CuGa2Si2 [P2/c] was studied in r²SCAN, where its theoretical density equals 4.89 g/cm^3, its energy relative to competing phases equals 46 meV per atom, its energy of cohesion equals 3.80 eV per atom and its total density of states (TDOS) at E_F equals 0.20 per eV per atom.
SrFe6Sb [P4/nmm] was studied in r²SCAN, where its theoretical density equals 6.15 g/cm^3, its energy relative to competing phases equals 245 meV per atom, its energy of cohesion equals 4.09 eV per atom and its total density of states (TDOS) at E_F equals 0.69 per eV per atom.
Within r2SCAN+rVV10, AlSe [P6_3/mmc] (no spin) is found to have a theoretical density of 3.51 g/cm^3 and an energy of cohesion of 4.04 eV per atom.
Mg3VN2Se2 [P2_1/c] was studied in r2SCAN+rVV10, where its theoretical density equals 3.95 g/cm^3, its energy relative to competing phases equals 80 meV per atom and its energy of cohesion equals 4.46 eV per atom.
Within r2SCAN+rVV10, ZrVTe4 [P2_1/m] is found to have a theoretical density of 6.39 g/cm^3, an energy relative to competing phases of 64 meV per atom, an energy of cohesion of 4.23 eV per atom and a total density of states (TDOS) at E_F of 0.41 per eV per atom.
Within r²SCAN, HfFeNi4 [F-43m] is found to have a theoretical density of 10.48 g/cm^3, an energy relative to competing phases of 86 meV per atom, an energy of cohesion of 5.22 eV per atom and a total density of states (TDOS) at E_F of 0.42 per eV per atom.
Co3SnSi [Amm2] was studied in r²SCAN, where its theoretical density equals 7.31 g/cm^3, its energy relative to competing phases equals 160 meV per atom, its energy of cohesion equals 4.45 eV per atom and its total density of states (TDOS) at E_F equals 0.46 per eV per atom.
Sr2ZnSiS5 [Pnma] was studied in r²SCAN, where its theoretical density equals 3.37 g/cm^3, its energy relative to competing phases equals 115 meV per atom and its energy of cohesion equals 4.24 eV per atom.
Within PBEsol, Ti2VCN2 [Immm] is found to have a theoretical density of 5.64 g/cm^3, an energy relative to competing phases of 86 meV per atom and a total density of states (TDOS) at E_F of 0.46 per eV per atom.
Zn3MoO5 [Pca2_1] was studied in r²SCAN, where its theoretical density equals 6.18 g/cm^3, its energy relative to competing phases equals 54 meV per atom, its energy of cohesion equals 4.45 eV per atom and its total density of states (TDOS) at E_F equals 0.06 per eV per atom.
Within r²SCAN, Mn2Al9 [P2_1/c] is found to have a theoretical density of 3.60 g/cm^3, an energy relative to competing phases of 40 meV per atom, an energy of cohesion of 3.65 eV per atom and a total density of states (TDOS) at E_F of 0.25 per eV per atom.
SrMgFe2 [Immm] was studied in r²SCAN, where its theoretical density equals 3.61 g/cm^3, its energy relative to competing phases equals 214 meV per atom, its energy of cohesion equals 3.04 eV per atom and its total density of states (TDOS) at E_F equals 0.68 per eV per atom.